Computed values

Within PBEsol, the (10-10) surface plane of La2PdAl6 (space group P-3m1, No. 164) (10.5 Å slab) is found to have an electron work function of 3.1 eV.
Within HSE06, the (311) surface of ScRh3 (space group Pm-3m) (4.7 Å film) is found to have an electron work function of 4.4 eV.
The (100) surface of MnFe2Ni3 (space group P4/nmm) (3.5 Å film) was studied in HSE06 (remark: doubtful), where its electron work function equals 4.3 eV.
Within HSE06, a (110) film of BaPdGa (about 10 Å thick (on the ordered crystal's own axes)) is found to have an electron work function of 2.3 eV.